At the scalar-relativistic r2SCAN level, an isolated pair of neutral F and Hg atoms (lowest electronic state found, classical scattering by the repulsive part of the potential, F striking Hg at rest, by laboratory energy) (remark: not checked against measurements) shows a nuclear stopping cross-section S_n(E) at E = 109 eV of 58.3 eV Å², a nuclear stopping cross-section S_n(E) at E = 328 eV of 106 eV Å², a nuclear stopping cross-section S_n(E) at E = 1095 eV of 184 eV Å² and a nuclear stopping cross-section S_n(E) at E = 3284 eV of 270 eV Å².